- unsupported (001) nanosheet comprising 6 cationic layers of m-Hf0.5Zr0.5O2 (P21/c), Hf and Zr in alternate planes, 2×1 cell, bare, doped with 1 Y for Hf and 1 interstitial H per 53 Å² cell, dopants in the outermost cation layer at the face with the lower vacuum level before doping: one-shot HSE06 on r²SCAN+rVV10 orbitals and geometries (remark: the same calculation in r2SCAN+rVV10 missed its lab check) segregation energy relative to the middle of the film (negative = favorable) -1.749 eV per Y